Calculated properties

monoclinic ordered Ga0.5Al0.5N (010) (space group Cm), 6.3 Å slab
functional: r2SCAN
ionisation energy: 6.06 eV

orthorhombic BeHgS2 (100) (space group Pna2_1), 12.8 Å slab
functional: r2SCAN
ionisation energy: 6.29 eV

orthorhombic YNbN2 (100) (space group Pnma), 8.4 Å slab
functional: AM05
ionisation energy: 3.42 eV

monoclinic ordered Hf0.6Zr0.4S0.8Se1.2 (space group Cm), sheet, 1 monolayer
functional: r2SCAN+D3(BJ)
ionisation energy: 6.11 eV

TlHF2, (100) film, about 9 Å thick (on the ordered crystal's own axes), with Cl for the outermost F
functional: HSE06
ionisation energy: 7.93 eV

tetragonal Li2MgTiO4 (100) (space group I-4m2), 10.1 Å slab
functional: PBEsol
ionisation energy: 5.67 eV

monoclinic AgZnGaS3 (010) (space group Cm), 3.8 Å slab
functional: HISS
ionisation energy: 6.88 eV

monoclinic AgCrO3F (space group C2/m), sheet, 2-layer-thick film
functional: SCAN+rVV10
ionisation energy: 7.99 eV

monoclinic NaSnF2Cl (010) (space group P2_1/m), 9.9 Å slab
functional: PBEsol
ionisation energy: 5.75 eV

monoclinic Ca2BiF (001) (space group P2_1/c), 13.8 Å slab
functional: vdW-DF3-opt1
ionisation energy: 3.59 eV

LiCl, (110) film, about 12 Å thick, with Ag for the outermost Li
functional: PBEsol
ionisation energy: 5.90 eV

monoclinic Ba2HgO2Br2 (010) (space group C2/m), 4.2 Å slab
functional: HISS+SOC
ionisation energy: 7.41 eV

tetragonal AgBiSTe (100) (space group P4/nmm), 9.4 Å slab
functional: r2SCAN
ionisation energy: 5.39 eV

In2Al2NP3 (space group P3m1), (11-20) surface, 7.7 Å film
functional: HSE06
ionisation energy: 5.85 eV

monoclinic RbTiSe2 (001) (space group C2/c), 11.0 Å slab
functional: HSE06
ionisation energy: 4.80 eV

BeSnSb2, (110) film, thickness t ≈ 11 Å (ordered-cell indices), As substitution at the outermost Sb sites
functional: HISS
ionisation energy: 5.16 eV

α-TeO2 (space group P41212), (101) surface, 12.2 Å film
functional: HSE06
ionisation energy: 6.85 eV

monoclinic Ga2SSeTe (010) (space group Cm), 5.8 Å slab
functional: r2SCAN
ionisation energy: 5.91 eV

monoclinic ordered HfSSe0.5Te0.5 (space group Pm), sheet, 1 monolayer
functional: HSEsol
remark: doubtful
ionisation energy: 5.43 eV

monoclinic ordered Rb0.2Na0.8I (010) (space group C2/m), 9.3 Å slab
functional: LDA
ionisation energy: 5.57 eV

trigonal ordered K1.5Na1.5Bi (11-20) (space group P3m1), 11.3 Å slab
functional: HSEsol
ionisation energy: 3.20 eV

tetragonal hafnium monosulfide (110) (space group I4_1md), 13.1 Å slab
functional: HLE16
ionisation energy: 3.45 eV

LiSnBr3 (space group Cmc21), sheet, 1 layer
functional: LDA
ionisation energy: 6.65 eV

calcium hydride iodide, sheet
functional: HSE06
ionisation energy: 7.17 eV

tetragonal ordered CdSn0.5Ge0.5As2 (100) (space group I-42m), 5.9 Å slab
functional: LDA
ionisation energy: 5.16 eV

monoclinic Cs2OsO2F4 (010) (space group C2/m), 9.5 Å slab
functional: r2SCAN
ionisation energy: 5.13 eV

rhombohedral ordered Cd0.8Zn0.2O (11-20) (space group R3m), 7.0 Å slab
functional: PBEsol
ionisation energy: 5.76 eV

monoclinic ordered GaTe0.375Se0.625 (space group Cm), sheet, 1 monolayer
functional: rVV10
remark: doubtful
ionisation energy: 5.72 eV

delta-phase Y4Zr3O12 (10-11), 9.6 Å slab
functional: LDA
ionisation energy: 5.71 eV

monoclinic In2Po5 (space group C2/m), sheet, 1 monolayer
functional: r2SCAN+D3(BJ)
ionisation energy: 4.78 eV

indium monophosphide, (100) film, about 14 Å thick, with antimony in place of the outermost phosphorus
functional: HSE06
ionisation energy: 4.47 eV

K2Se5 (space group C2/m), (010) surface, 12.4 Å film
functional: LDA
ionisation energy: 4.59 eV